Computed values

- Si-rich antiphase boundary on (0 0 1) with displacement vector 1/3[0 0 1] in C11b MoSi2: PBEsol (remark: not checked against measurements) antiphase boundary (APB) energy in equilibrium with elemental Si 2.663 J m⁻²
- APB with fault vector 1/2[1 1̄ 1] lying on (3 1 0) in RhAl of the CsCl type: r²SCAN (remark: not checked against measurements) interfacial energy of the antiphase boundary 1.953 J m⁻²
- OsAl (CsCl type) fault set up as an APB on (1 2 1) with shift vector 1/2[1 1̄ 1] and ending at a shift close to [0.62 -0.62 0.62]: r²SCAN (remark: not checked against measurements; it slid to another displacement vector as it relaxed) interfacial energy of the antiphase boundary 0.568 J m⁻²
- the Al-rich antiphase boundary on (1 0 0) with displacement vector 1/2[1 -1 0] in L12 Al3Lu: PBEsol (remark: not checked against measurements) antiphase boundary (APB) energy in equilibrium with elemental Al 0.358 J m⁻²
- antiphase boundary on (0 0 1) with displacement vector 1/2[1 0 0] in fluorite NiSi2: RPBE (remark: not checked against measurements) interfacial energy of the antiphase boundary 0.918 J m⁻²
- NiAl (CsCl type) fault set up as an APB on (2 3 1) with shift vector 1/2[1 1̄ 1] and ending at a shift close to [0.35 -0.38 0.46]: RPBE (remark: not checked against measurements; it slid to another displacement vector as it relaxed) interfacial energy of the antiphase boundary 0.654 J m⁻²
- Co-rich antiphase boundary on (1 1 1) with displacement vector 1/2[1 0 0] in fluorite CoSi2: RPBE (remark: not checked against measurements) antiphase boundary (APB) energy in equilibrium with elemental Si 0.396 J m⁻²
- the Al-rich antiphase boundary on (1 1 1) with displacement vector 1/2[1 0 0] in fluorite AuAl2: RPBE (remark: not checked against measurements) antiphase boundary (APB) energy in equilibrium with elemental Al 0.718 J m⁻²
- the a fault with a vector of about [0.67 -0.67 0.5], which began as the antiphase boundary on (1 1 0) with displacement vector 1/2[1 -1 1] in CsCl-type IrAl: RPBE (remark: not checked against measurements; it slid to another displacement vector as it relaxed) interfacial energy of the antiphase boundary 0.440 J m⁻²
- the a fault with a vector of about [0.57 -0.57 0.57], which began as the antiphase boundary on (1 2 1) with displacement vector 1/2[1 -1 1] in CsCl-type ScAl: PBEsol (remark: not checked against measurements; it slid to another displacement vector as it relaxed) interfacial energy of the antiphase boundary 0.486 J m⁻²
- antiphase boundary on (1 0 0) with displacement vector 1/3[0 0 1] in C11b WSi2: r²SCAN (remark: not checked against measurements) interfacial energy of the antiphase boundary 2.399 J m⁻²
- APB with fault vector 1/2[1 1̄ 1] lying on (3 1 0) in RuAl of the CsCl type: r²SCAN (remark: not checked against measurements) interfacial energy of the antiphase boundary 0.697 J m⁻²
- Al-rich antiphase boundary on (1 1 1) with displacement vector 1/2[1 0 0] in fluorite PtAl2: RPBE (remark: not checked against measurements) antiphase boundary (APB) energy in equilibrium with elemental Al 0.584 J m⁻²